We ran r2SCAN ΔSCF on an In atom (with a share of the trapped electrons; neighbours O at 2.16, 2.17, 2.32 and 2.39 Å; nearest metal Ga at 2.64 Å; 2.59 Å from the defect) at an O vacancy holding one H (charge -1; as H on metal; the missing O was bonded to 2 Ga and 1 Zn; nearest metals Ga at 2.0 Å, Ga at 2.2 Å, In at 2.6 Å, Zn at 2.6 Å and Ga at 3.3 Å) in low-density amorphous InGaZnO4 (5.24 g/cm³) (remark: not checked against measurements; a learned potential made the glass; it may ionize in a larger cell; metals trap two of the electrons, and in HSE06 such forms are almost never as stable as charge +1; without the cell's charged background, about 0.2 eV higher per unit of positive charge) and found that its In 3d core-level shift (CLS) from the mean In binding energy in the pristine film is -0.35 eV.